Crystal & Space group & Theory & Voigt–Reuss–Hill shear modulus [GPa] & Aggregate Young's modulus Y (VRH) [GPa] & Poisson's ratio ν$_{H}$ in the Hill approximation & Polycrystalline longitudinal sound velocity [km s⁻¹] & Polycrystalline transverse sound velocity [km s⁻¹] & Debye temperature (elastic) [K] \\
\hline
orthorhombic V$_{5}$Ag & Cmmm, no. 65 & PET-MAD-S 1.6 (machine-learned potential) & 52.93 & 143.5 & 0.355 & 5.730 & 2.714 & 377.5 \\